crystal	space group	system	functional	remark	result
rhombohedral IrRu₄(101̄1) surface	#166	d_slab = 6.9 Å	HSE06	-	calculated bandgap energy 0.00 eV
IrNi2Sb6	P-31m	(11-20) surface, 13.3 Å film	PBEsol	-	density of states within about 0.2 eV of the Fermi energy 0.461 states/eV per atom
Ag8CuIn5	P3m1	Pt substituting for Ag (site 2 of 8), 4.17% Pt	TASK	doubtful: the cells may differ in a second way, such as a distortion that only some of them made, so their differences needn't come from the stated change	density of states within about 0.4 eV of the Fermi energy 0.269 states/eV per atom
hexagonal Zn₂Cu₇(101̄0) surface	#189	d_slab = 18.0 Å	GAM	doubtful	density of states within about 0.2 eV of the Fermi energy 0.353 states/eV per atom
rhombohedral Al₂InBAs₄(112̄0) surface	#160	d_slab = 9.8 Å	PBEsol	-	IP 4.84 eV
cubic InZnNiTi(110) surface	#216	d_slab = 4.4 Å	MVS	-	density of states within about 0.2 eV of the Fermi energy 1.006 states/eV per atom
trigonal Cu₃Sc₃SiGe₂	#157	copper-site gold, 1 of 9 replaced	mBEEF	doubtful: it includes the strain energy of another functional's geometry	energy of substitution -0.58 eV
InAlS3	R3c	-	r2SCAN	-	formation energy -0.95 eV per atom